We ran DFT (r2SCAN) on scandium incorporated on the niobium sublattice in NbMo7 (space group R-3m) (1 out of 4) and found that its lattice constant a is 8.958 Å, its lattice constant c is 10.99 Å, its mean distance from the doped site to its 8 nearest neighbours is 2.791 Å and its change in volume per atom is 0.162 %.
We ran HSEsol on a thin film exposing the (001) face of ScSe2 (≈10 Å thick, Se → Te substitution at the outermost Se sites) and found that its electron affinity is 3.7 eV.
We ran DFT (r2SCAN) on the (1 0 1) facet of Ti5Mn4Fe (space group P4/mmm) (11.5 Å slab) (remark: doubtful) and found that its surface energy is 1.9 J/m2.
When Pd2Pb (space group Pnma) is calculated with WC, the density of states within about 0.4 eV of the Fermi level is 0.411 states/eV per atom.
We ran DFT-LDA on ordered CdSe0.75Te0.25 (space group Cm) and found that its volume is 29 Å³/atom.
We ran DFT (PBEsol) on Na2MnSnSe4 (space group I-4) and found that its lattice constant a is 6.823 Å and its lattice constant c is 9.658 Å.
When Ni5Pd3Cu4Sn4 (space group Pmmm) is calculated with DFT (PBEsol), the formation energy is -0.2 eV/atom.
We ran hybrid DFT (HSE06) on a neutral native tin interstitial in SrMnSn (space group P4/nmm) (24-atom simulation cell) and found that its calculated gap between filled and empty levels is 0.139 eV, its net spin moment of the cell is 0.000 μB and its largest spin moment on one atom is 4.501 μB.
When the (1 0 0) facet of CaNiSi3 (space group I4mm) (6.1 Å slab) is calculated with DFT (r2SCAN), the mean distance to the nearest neighbour is 2.423 Å, the distance between the film's outermost nuclei is 4.186 Å and the shortest distance between two atoms is 2.215 Å.
We ran hybrid DFT (HSE06) on the (100) surface of RhAg2Zn5 (space group I4/mmm) (3.9 Å film) and found that its calculated band gap is 0.0 eV.
We ran PET-OMAD-S (machine-learned potential) on Y2PtTe (space group R3m) and found that its lowest optical phonon at the zone centre (negative if imaginary) is 89.38 cm⁻¹.
When a thin film exposing the (10-10) face of Ca3PtAl3Sn2 (≈12-Å-thick layer, indices in the ordered crystal's lattice basis) is calculated with DFT (PBEsol), the work function is 3.3 eV.
We ran hybrid DFT (HSE06) on the (1 0 0) facet of CuNb2O6 (space group P-1) (7.3 Å slab) (remark: not the ground state) and found that its mean distance to the nearest neighbour is 1.841 Å, its distance between the film's outermost nuclei is 5.858 Å and its shortest distance between two atoms is 1.773 Å.
When Ge23Se (space group P1) (middle dopant–dopant configuration) is calculated with rev-vdW-DF2 (remark: doubtful: it includes the strain energy of another functional's geometry), the interaction energy of the pair (negative for attraction) is -0.149 eV.
When the (10-10) facet of UHg2 (space group P6/mmm) (4.4 Å slab) is calculated with DFT (r2SCAN), the net magnetic moment is 1.4 μB/atom.
We ran PBEsol+D3(BJ) on a neutral As-on-B antisite (site 2 of 4) in Ga2B4As3Sb3 (space group P3m1) (36-atom cell) and found that its largest spin moment on one atom is 0.000 μB.
We ran DFT (PBEsol) on ordered CdSe0.125Te0.875 (space group Pmm2) and found that its mean electron effective mass is 0.05 m_e.
We ran HSE03 on the (1 1 0) facet of InAl5 (space group P4/mmm) (10.4 Å slab) and found that its work function is 4.2 eV.
We ran DFT (PBEsol) on neutral antisite aluminum on the gallium sublattice (next to 3 N) in GaAlNAs (space group Cm) (36-atom supercell, elemental reference states) and found that its formation energy is -1.2 eV.
When the (1 0 0) facet of FrLiZnPo2 (space group I-4m2) (9.1 Å slab) is calculated with hybrid DFT (HSE06), the electron affinity is 3.1 eV.
We ran SG4 on zirconium incorporated on the niobium sublattice (8-fold site) in Nb4Mo3Cr (space group P4/mmm) (1 out of 16) and found that its density of states within about 0.4 eV of the Fermi level is 0.877 states/eV per atom.
When lead incorporated on the gallium sublattice (site 1 of 4) in InGa4BP6 (space group P1) (1 out of 8) is calculated with rSCAN (remark: doubtful: it includes the strain energy of another functional's geometry), the substitution energy is 2.2 eV.
We ran r2SCAN+D3(BJ)-ATM on the (1 0 0) facet of ThNCl (space group P4/nmm) (12.1 Å slab) and found that its surface energy is 1.1 J/m2.
We ran DFT-LDA on Ir7Pt (space group Fm-3m) and found that its density of states within about 0.4 eV of the Fermi level is 1.099 states/eV per atom.